| compound | system | method | net spin on all the In atoms [electrons] | net spin on all the O atoms [electrons] | net spin on all the Y atoms [electrons] |
|---|---|---|---|---|---|
| bixbyite In2O3 | Y_In defect, defect charge +1, S = 1/2, In position (6 × O, d_avg = 2.19 Å), ~C2 point symmetry | r2SCAN on HSE06 geometries | -0.03 | 1.03 | 0.00 |